Computed values

Formula  Space group  System  Functional  Lowest optical phonon at the zone centre (negative if imaginary) [cm⁻¹]
In2Al3GaAs4P2  Cm  at 4 GPa  HSE  36.56